Formula, Space group, System, Method, Remark, Result
Sb substitutional at the S site of freestanding single-layer 1T-ZrS₂, -, -, r²SCAN+rVV10, such values missed their lab check, charge-state transition level (0/-1) referenced to the VBM 1.10 eV; charge-state transition level (0/-1) under the CBM 0.44 eV; absolute (0/-1) transition level (vacuum level = 0) -5.70 eV
ZB GaAs, -, "H–Ga complex (Hᵢ–Ga_As), spin magnetic moments of 0 and 1 μB in charge states +1 and 0, respectively", hybrid DFT (HSE06), the spin is unsure, charge-state transition level (+1/0) referenced to the VBM 0.21 eV; charge-state transition level (+1/0) under the CBM 1.14 eV
ordered Hf₀.₅Zr₀.₅O₂, "Pc, no. 7", "H–W complex (Hᵢ–W_Hf), total magnetic moment 1 μB for q = -2 and 0 μB for q = -3, metastable configuration at q = -3", hybrid DFT (HSE06), -, charge-state transition level (-2/-3) referenced to the VBM 5.29 eV; charge-state transition level (-2/-3) under the CBM 0.33 eV
ferroelectric LiNbO3, R3c, Sn on Nb's site, DD-RSH-CAM, a charge may not be stable; this method missed its lab check, charge-state transition level (+2/-1) referenced to the VBM 2.03 eV; charge-state transition level (+2/-1) under the CBM 4.16 eV; charge-state transition level (-1/-2) under the CBM 0.52 eV